MnSnSe₃ (space group R3, no. 146); GGA-PBE; cell length a: 6.776 Å; c-axis lattice parameter: 18.71 Å; theoretical density: 5.499 g/cc; mean nearest-neighbour (NN) spacing: 2.589 Å; min. Sn–1NN distance: 2.799 Å; maximum first-shell Sn–neighbour separation r_max: 2.871 Å
Te (space group P3₁21, no. 152); GGA-PBE; computed bandgap: 0.30 eV [expt.: band gap 0.34 eV (crystalline Te)]